LaScNiP2 (P63mc) (species: O2) was studied in r²SCAN, where its exothermicity of the O2 uptake reaction equals 9.61 eV per molecule and its relative mass taken up as O2 in the first step equals 2.6 %.